{"formula": "inverse perovskite Ca₃OSn", "case": "holes", "xc": "r²SCAN + SOC", "remark": "The undoped crystal's own electrons and holes change the coefficient by 10 μV/K or more up to 10¹⁸ per cm³ at 300 K, up to 10¹⁹ at 600 K and up to 10¹⁹ at 900 K, and the second set's often at heavier doping and lower temperature too. Those values hang on the gap, and on giving electrons and holes the same relaxation time. r2SCAN usually makes a gap too narrow. HSE06 gives these bands a gap of 0.23 eV", "highest power factor over relaxation time (300 K) [×10¹⁰ W/(m K² s)]": 3.3, "highest power factor over relaxation time (600 K) [×10¹⁰ W/(m K² s)]": 13, "highest power factor over relaxation time (900 K) [×10¹⁰ W/(m K² s)]": 28}